Computed values

| Crystal | Space group | Theory | Remark | Heat of formation [eV atom⁻¹] |
|---|---|---|---|---|
| monoclinic Cu3Al2GaS6 (copper aluminum gallium sulfide) | C2/m | PET-OMAD-S (machine-learned potential) | - | -0.61 |
| hexagonal MgNiP (magnesium nickel phosphide) | P63/mmc | r2SCAN | - | -0.61 |
| tetragonal La-Ag compound La3Ag | P4/mmm | LDA | doubtful: it includes the strain energy of another functional's geometry | -0.07 |
| monoclinic MgAs2O4 | C2/m | PBEsol | - | -1.60 |